Simulation summary

hexagonal WCrTe4 [P-6m2, No. 187] by LDA -> total magnetic moment per atom 0.30 μ_B/atom
rhombohedral NiFeO3 [R32, No. 155] by r2SCAN -> total magnetic moment per atom 0.00 μ_B/atom
CuBr2 [P-3m1] by PBE (remark: doubtful: a missing or small moment may come from starting with too little spin, or none) -> total magnetic moment per atom 0.00 μ_B/atom
rhombohedral CaLa2FeO6 [R-3, No. 148], -0.5% uniaxial deformation along [0001] by PBE+U -> total magnetic moment per atom 0.40 μ_B/atom
tetragonal SrTlCr2F11 [I4/m, No. 87] by r2SCAN -> total magnetic moment per atom 0.40 μ_B/atom
FePtNi6 [Cmcm], +1.5% biaxial strain in the (010) plane, other dimensions held by rVV10 -> total magnetic moment per atom 0.85 μ_B/atom
cubic BaCrO3 [Pm-3m, No. 221], lattice fixed to that of BaMoO3 by HSE06 -> total magnetic moment per atom 0.40 μ_B/atom
beta-CrPO4 by PBEsol (remark: not the ground state) -> total magnetic moment per atom 0.50 μ_B/atom